DFT results

We ran r2SCAN+rVV10 on H2 adsorbed on amorphous HfO2 with 6.7 OH per nm², carrying the product of O-H* + RuCp2 → O-Ru(C5H5)* + CpH (1.19 nm² cell) (remark: one patch of a glass that a learned potential made; the reference surface relaxed to a lower form) and found that its harmonic entropy of adsorption (250 °C, 1 bar) is -123 J/(mol K).